the displacement of 6 H₂O from [Zr(OH)₂(H₂O)₆]²⁺(aq) by C₁₀H₁₆N₂O₈(aq) to form [Zr(C₁₀H₁₄N₂O₈)(H₂O)₂]²⁺(aq) (ligand, in any protonation state: ethylenediaminetetraacetate) was studied in r2SCAN-D4/SMD//B3LYP-D4 with no outer waters (remark: not checked against measurements, and ωB97M-V/SMD's mean absolute error on binding constants is 9.3 log units), where its log K at 25 °C equals 17.4.